At the r2SCAN+D3(BJ) level, Li2HCl (R-3m) (remark: doubtful) shows a harmonic average of the effective mass of holes over crystal directions of 0.863 m_0.

According to r2SCAN, the point defect Mn_{V} in tetragonal Ta5VSn2 (P-4m2) (1 in 4) (remark: doubtful: the cells may be in different spin or electronic states, so their differences needn't come from the stated change) has an energy of substitution of 0.02 eV.